Calculated properties

| Formula | Case | Theory | Remark | Result |
|---|---|---|---|---|
| GaN | As_N–Li_i, in the q = +1 charge state | r2SCAN | - | Bader charge of Ga (mean over 2 atoms 1.9 Å from the defect's centre) 1.38 e; Bader charge of N (mean over 2 atoms 2.4 Å from the defect's centre) -1.65 e; Bader charge of Ga (one atom 2.6 Å from the defect's centre) 1.59 e; Bader charge of N (mean over 2 atoms 2.7 Å from the defect's centre) -1.61 e; Bader charge of Ga (one atom 2.9 Å from the defect's centre) 1.58 e; Bader charge of Ga (one atom 3.0 Å from the defect's centre) 1.42 e |
| the reaction AlCl3* → AlCl2* + Cl* on Co(0001) | - | rev-vdW-DF2 | it probably has a faster way to split; an earlier saddle may be higher; a reactant or product has no intact minimum | Al-Cl distance in the transition state (breaking bond) 3.60 Å; magnitude of the transition state's imaginary frequency (rigid slab) 86 cm-1; net Bader charge on the adsorbate in the transition state -0.08 e |
| gaseous GeBr3 | name: tribromogermyl radical | binary-encounter-Bethe (BEB) theory on Hartree-Fock orbitals with an ωB97M-V threshold | this method missed its lab check | peak total electron-impact ionization cross section 14.6 Å² |
| clean (001) surface of anatase TiO2 with 7.0 O nm⁻² exchanged for Br at a ratio of 2 Br per O | surface area of 1.28 nm² per cell | r2SCAN+rVV10 | a rebuilt layer, which a real surface needn't reach; from a provisional projection; the starting surface has a lower form | mean ICOHP of the intact back bonds to O before the modification (surface Ti bonded to 1 Br of the added atoms) -4.45 eV; mean ICOHP of the intact back bonds to O after the modification (surface Ti bonded to 1 Br of the added atoms) -4.76 eV |